First-principles data

compound, case, theory, remark, shortest bond from adsorbate Mo to surface Mo [Å], shortest bond from adsorbate Br to surface Mo [Å], shortest bond from adsorbate O to surface Mo [Å], longest Mo-Br bond length within the adsorbate [Å], longest Mo-O bond length within the adsorbate [Å]
MoO₂Br₂ on the (110) surface of molybdenum precovered with 6.2 oxygen atoms per nm², cell cross-section 1.12 nm^2, rev-vdW-DF2, "the layer rearranges into a higher form than its reference, and a lower one may exist; it may split as it lands", 2.51, 2.71, 2.07, 2.66, 2.11